DFT results

Zn4AuCa2Si3 (P-4m2), Zr_Ca center, substituted fraction x = 1/8; BEEF-vdW; density of states within about 0.4 eV of the Fermi level: 0.266 states/eV per atom